Computed values

formula & symmetry & system & method & remark & result \\
\hline
wurtzite gallium nitride & P6$_3$mc & H interstitial defect next to a N-site vacancy, charge +2, C3v symmetry, local vibrational mode: the 2nd highest of 2 & r2SCAN meta-GGA & the H fills the vacancy; may lie within the host's longitudinal optical band & harmonic frequency 767 cm^-1; vibrational wavenumber in the harmonic approximation using a cell with 72 sites and a single k point 765 cm^-1 \\
(101) surface of α-cristobalite SiO$_2$ with 4.9 NH$_2$ groups per nm² & - & band of the N-H stretch of NH bonded to Hf and Si (one mode per cell) at the reacting site after the step N-H* + HfCl4 → N-HfCl3* + HCl, 1.6 nm² cell & r²SCAN+rVV10 & such values missed their lab check in r2SCAN+rVV10; one of several forms of this termination; the product may have lower forms & harmonic vibrational frequency 3396 cm^-1; Morse estimate of the anharmonic vibrational wave number 3239 cm^-1; harmonic freq. (deuterated, H → D) 2478 cm^-1 \\
otherwise hydrogen-covered germanium (110) face & - & band of the Ge-H stretch of GeH bonded to three Ge (2 modes per cell) at the reacting site before the step H2S(g) → SH* + H* (at two bonded surface atoms (bare Ge and bare Ge)), 1.4 nm² cell & DFT (PBEsol) & - & intensity-weighted centroid of the harmonic frequencies 1971 cm^-1 \\
4H-silicon carbide & - & O interstitial defect next to P incorporated on the Si sublattice, 4H polytype, charge +1, C1 symmetry, local vibrational mode: the 3rd highest of 3 found about its light atoms, mostly of atoms other than the defect's O and P, in a phonon gap & PBEsol at r²SCAN's lattice & its lab check passed, but had no case like this; the defect has a further local mode, which wasn't calculated & harmonic frequency 692 cm^-1 \\
clean Si(001)-2×1 & - & band of the P-H stretch of PH2 bonded to Ge (one mode per cell) at the reacting site after the step PH3(g) → PH2* + H* (at the two atoms of one dimer (bare Ge and bare Ge)), 2.4 nm² cell & DFT (PBEsol) & the product may have lower forms & harmonic vibrational frequency 2253 cm^-1 \\
monoclinic hafnium oxide & P2$_1$/c & Zr incorporated on the Hf sublattice next to C incorporated on the O sublattice, charge +4, at a 3-fold site of O, C1 symmetry, local vibrational mode: the 3rd highest of 3 & r2SCAN meta-GGA & its lab check passed, but had no case like this; may lie within the host's longitudinal optical band & harmonic frequency 858 cm^-1; harmonic wavenumber ν̃ with the defect's carbon-12 atom replaced by carbon-13 854 cm^-1 \\
zinc blende gallium arsenide & F-43m & O incorporated on the As sublattice next to an As antisite on the Ga site, charge -1, Cs symmetry, local vibrational mode: the 2nd highest of 2 & RPBE at r²SCAN's lattice & may depend on the cell's size and k-points & harmonic frequency 336 cm^-1 \\
β-Si$_3$N$_4$(0001) covered with NH$_2$ (6.0 nm⁻²) and NH (6.0 nm⁻²) & - & band of the wag of NH2 bonded to two Si (one mode per cell) at the reacting site after the step N-MoF5* + N2H4 → N-MoF4(NHNH2)* + HF (earlier: MoF6 binds at N-H and loses F as HF; one surface proton had also moved), 1.5 nm² cell & rev-vdW-DF2 & such values missed their lab check in r2SCAN+rVV10; the product may have lower forms & harmonic vibrational frequency 1211 cm^-1 \\
sinoite (disilicon dinitride oxide) & - & N antisite on the O site next to F incorporated on the O sublattice, charge 0, Cs symmetry, local vibrational mode: the highest of 2, an asymmetric Si-N-Si stretch & PBEsol at r²SCAN's lattice & its lab check passed, but had no case like this & harmonic frequency 1289 cm^-1 \\
H$_2$S/zb-ZnS(110) (one molecule per top-layer Zn, 1/3 dissociated into SH and H) & - & band of the S-H stretch of SH2 bonded to Zn (the 3rd highest in wavenumber of 6 such; one mode per cell), 1.2 nm² cell & rev-vdW-DF2 & - & harmonic vibrational frequency 2223 cm^-1 \\
m-zirconia & - & C incorporated on the O sublattice next to C incorporated on the O sublattice, charge +2, at a 3-fold site of O, C1 symmetry, local vibrational mode: the only one, mainly a stretch of C-C & HSE06 at r²SCAN's lattice & its lab check passed, but had no case like this; the structure may be metastable in r2SCAN & harmonic frequency 1960 cm^-1 \\
gaseous PtBr2 & - & name: platinum dibromide & ωB97X-D3(BJ) & - & harmonic wavenumber of normal mode 1 of 4 in order of increasing frequency 46 cm^-1; harmonic wavenumber of normal mode 2 of 4 in order of increasing frequency 46 cm^-1; harmonic wavenumber of normal mode 3 of 4 in order of increasing frequency 259 cm^-1; harmonic wavenumber of normal mode 4 of 4 in order of increasing frequency 317 cm^-1 \\
α-Al2O3 & R-3c & N on O's site next to a vacancy of Al, charge +4, C1 symmetry, local vibrational mode: the highest of 3, mainly a stretch of O-N & RPBE at r²SCAN's lattice & its lab check passed, but had no case like this & harmonic frequency 1524 cm^-1 \\